Computed values

LuFeO3 in P63cm
functional: r2SCAN+U
B0: 179 GPa

Ca2Ni4SnSi in P-3m1, #164
functional: r2SCAN
distance between the nearest nickel and silicon atoms: 2.42 Å
distance between the nearest nickel and tin atoms: 2.43 Å
distance between the nearest calcium and nickel atoms: 2.73 Å

Zn2FeV3O8 in R-3m, #166
functional: r2SCAN
Curie–Weiss temperature: -266 K

Y2Co2In3 in C2/m, #12
functional: r2SCAN
calculated Eg: 0.00 eV

CaMg4Ga2 in Cmmm, #65
functional: r2SCAN
per-atom electron population of the occupied Ga(4s) states: 1.5
centroid of the occupied Ga 4s PDOS (EF = 0): -6.26 eV
per-atom electron population of the occupied Ga(4p) states: 3.4
centroid of the occupied Ga 4p PDOS (EF = 0): -2.04 eV

Ag3ZnSn in P2_1/m, #11
functional: r2SCAN
mean atoms-in-molecules (AIM) charge on Ag: -0.16 e
mean atoms-in-molecules (AIM) charge on Zn: 0.21 e
mean atoms-in-molecules (AIM) charge on Sn: 0.26 e

Mg2Au2In in P4/mbm, #127
functional: r2SCAN
PDOS(EF) of gold 5d orbitals per eV per atom of Au: 0.045
PDOS(EF) of indium 5s orbitals per eV per atom of In: 0.086
PDOS(EF) of indium 5p orbitals per eV per atom of In: 0.45

ScVN2 in P6_3/mmc, #194
functional: r2SCAN
calculated Eg: 0.05 eV

Y4CoRu in C2/c, #15
functional: r2SCAN
(ρλ)_max (worst transport axis): 41.1 ×10⁻¹⁶ Ω m²
transport spin polarization: -19 %

La3WO6(BO3) in P6_3, #173
functional: r2SCAN
electron DOS effective mass: 4.9 m_0
electron effective density of states (Nc) at room temperature: 2.7e+20 cm⁻³
splitting between the lowest and second-lowest conduction bands: 0.06 eV
mh*: 9.3 m_0
density-of-states mass md* for holes: 17 m_0
effective density of states at the valence band edge at room temperature: 1.7e+21 cm⁻³

Li6NpO6 in R-3m, #166
functional: r2SCAN+U
O quadrupolar coupling constant CQ (absolute value): 1.48 MHz
highest ν_NQR(O): 0.434 MHz

Sn4GeSe6 in Cc, #9
functional: r2SCAN+rVV10
me* at 9° from [101]: 0.88 m_0
electron mass parallel to the b-axis: 1.1 m_0
me* at 9° from [10−1]: 1.5 m_0

BaIrIn6 in P4/mmm, #123, Ir-193 Moessbauer spectrometry
functional: r2SCAN
isomer shift (IS) at the Ir site relative to Ir metal: -0.48 mm/s

MgIn4S7 in P-3m1, #164
functional: r2SCAN+rVV10
volume: 21.7 Å³ per atom

Sc2Ir6P in Fm-3m
functional: r2SCAN
mean atoms-in-molecules (AIM) basin volume for Sc: 9.7 Å^3
mean atoms-in-molecules (AIM) basin volume for Ir: 18.4 Å^3
mean atoms-in-molecules (AIM) basin volume for P: 9.2 Å^3

MnP3O9 in P2_12_12_1, #19
functional: r2SCAN+U
enthalpy of formation: -2.34 eV per atom

Gd3YV4O16 in C222, #21
functional: r2SCAN
effective density of states at the valence band edge at room temperature: 4.3e+20 cm⁻³
E(VB) − E(VB−1) in the spin channel of the valence-band maximum: 0.00 eV
magnitude of the VBM offset between spin channels: 0.00 eV

LaNiAl6 in P4/mmm, #123
functional: r2SCAN
mean atoms-in-molecules (AIM) basin volume for La: 23.1 Å^3
mean atoms-in-molecules (AIM) basin volume for Ni: 28.3 Å^3
mean atoms-in-molecules (AIM) basin volume for Al: 15.7 Å^3

SrPd2Bi in Pna21
functional: r2SCAN
zz component of the Sr electric-field-gradient tensor in its principal axis system: 3.59 ×10²¹ V/m²
EFG asymmetry parameter η at the Sr site: 0.56
Sr quadrupolar coupling constant CQ (absolute value): 26.5 MHz
highest ν_NQR(Sr): 4.29 MHz
zz component of the Bi electric-field-gradient tensor in its principal axis system: 31.5 ×10²¹ V/m²
EFG asymmetry parameter η at the Bi site: 0.49

MgNb3Fe8 in R3m, #160
functional: r2SCAN
volume: 13.6 Å³ per atom

ZnAl2(SeO3)4 in Pc
functional: r2SCAN+SOC
valence-band spin splitting Δv: 0.00 meV
spin splitting of the conduction band: 10 meV
SOC-induced spin-splitting parameter α (conduction band): 0.06 eV Å

BiScO3 in R-3, #148
functional: r2SCAN
CBM effective mass: 0.87 m_0

YSc2SiC in P4/mmm, #123
functional: r2SCAN
interband imaginary permittivity ε″ at 0.5 eV: 0.11
interband imaginary permittivity ε″ at 0.75 eV: 3.2
interband imaginary permittivity ε″ at 1 eV: 13
interband imaginary permittivity ε″ at 1.25 eV: 18
interband imaginary permittivity ε″ at 1.5 eV: 18
interband imaginary permittivity ε″ at 2 eV: 15

TiAuGa in F-43m, #216
functional: r2SCAN shifted to the HSE06 gap
absorption coefficient at 589 nm from direct transitions: 92 per μm
ideal solar cell efficiency η (thickness L = 0.5 μm, direct absorption): 20.7 %